DFT results

extra O atom at an interstitial site near the amorphous Al$_2$O$_3$/amorphous InGaZn$_4$O$_7$ interface (within amorphous Al$_2$O$_3$, 0.1 Å off interface 1, attached to 2 O in charge state q = +2, to 2 Al and 3 Zn in charge state q = -2) was studied in TASK (remark: one site in one model; one charge is only metastable; the glass itself may hold the carrier; the defect moves or rebonds away from this site; not converged with the cell's size; the same calculation in HSE06 missed its lab check), where its E(0/-1) − E$_V$, with E$_V$ of amorphous InGaZn$_4$O$_7$ equals -0.14 eV.